DFT results

crystal; symmetry; theory; remark; E_form [eV atom⁻¹]; experiment
Sc5In; #189; r2SCAN meta-GGA; -; -0.17; -
POCl; #129; rev-vdW-DF2; -; -0.73; -
Y2ScInN4; P4mm; r2SCAN meta-GGA; -; -1.51; -
Pb2Si3Ge3; Cm; SG4; doubtful: it includes the strain energy of another functional's geometry; 0.28; -
titanium(IV) oxide(B); #12; HSE06 hybrid DFT; doubtful: it includes the strain energy of another functional's geometry; -3.22; TiO2 (phase not stated): formation enthalpy = -944 kJ/mol, or -3.261 eV/atom (298 K)
BaSr2LaO4; #8; MACE-MPA-0 (machine-learned potential); -; -2.83; -
MnFeAl2; #225; PET-OMat-S (machine-learned potential); -; -0.29; -
Al2C; #194; rVV10; -; -0.05; -
SbGaTe3; #11; HSE06+D3(BJ); -; -0.17; -
AuAl; #62; vdW-DF-C09; doubtful: it relaxed to a cell whose proportions differ from the given one's by over 8%; -0.39; AuAl (phase not stated): formation enthalpy = -18.5 kcal/mol (298 K)
ordered CuSn0.5Ge0.5As2; #82; SevenNet-0 (machine-learned potential); -; 0.01; -
MnCdSe2; #166; MACE-MPA-0 (machine-learned potential); doubtful: it relaxed to a cell whose proportions differ from the given one's by over 8%; -0.33; -
MgPt3O8; #166; rVV10; -; -0.89; -
CePdP; #194; DFT (PBEsol); -; -1.20; -
Nb10SnPb; #12; HSE06 hybrid DFT; -; -0.09; -
HfScZn2; #225; DFT-LDA; -; -0.29; -